When LaWC2 (#62) is calculated with DFT (r2SCAN), the formation energy per atom is -0.2 eV atom⁻¹.

Measurements on CuCl (F-43m) find a formation enthalpy of -31.4 kcal/mol (298 K). When cuprous chloride-IV is calculated with r²SCAN+rVV10, the formation energy per atom is -0.6 eV atom⁻¹.

Measurements on MnI2 (P-3m1) find a formation enthalpy of -59.3 kcal/mol (298 K). We ran r²SCAN+U+rVV10 on manganese diiodide (#122) and found that its formation energy per atom is -0.8 eV atom⁻¹.

When MnU2N2 (#139) is calculated with DFT (r2SCAN), the formation energy per atom is -1.2 eV atom⁻¹.

When GdAgAu (#62) is calculated with DFT (r2SCAN), the formation energy per atom is -0.6 eV atom⁻¹.

When TcAl2 (#181) is calculated with DFT (r2SCAN), the formation energy per atom is -0.5 eV atom⁻¹.

When LiNiPt2O6 (#12) is calculated with r²SCAN+U, the formation energy per atom is -1.0 eV atom⁻¹.

We ran DFT (r2SCAN) on RbAu4 (#63) and found that its formation energy per atom is -0.2 eV atom⁻¹.

When GdScCu4 (#51) is calculated with DFT (PBE), the formation energy per atom is -0.2 eV atom⁻¹.

We ran DFT (r2SCAN) on V2FeSi2 (#127) and found that its formation energy per atom is -0.4 eV atom⁻¹.

When orthorhombic bismuth chromite is calculated with r²SCAN+U, the formation energy per atom is -1.8 eV atom⁻¹.

When LiBaTaSe4 (#82) is calculated with r²SCANh, the formation energy per atom is -1.5 eV atom⁻¹.